First-principles data

| Formula | Symmetry | experimental value | Method | Result |
|---|---|---|---|---|
| Li3Al3SiCl16 | P-43n | - | r²SCAN, of the electrons alone, at long wavelengths | refractive index 1.535; birefringence 0.000 |
| WAl4 | Cm | density 6.04 g/cm³ (X-ray) | DFT (r2SCAN) | density 6.12 g/cm³; energy above competing phases 34 meV/atom; cohesive energy 4.62 eV/atom; states at Fermi level 0.33 per eV per atom |
| Pt3CuB | R3c | - | DFT (r2SCAN) | density 16.34 g/cm³; cohesive energy 5.61 eV/atom; states at Fermi level 0.389 per eV per atom |
| tellurium monoiodide (TeI) | R-3m | - | DFT (r2SCAN) | magnetic moment 0.0 μB per atom |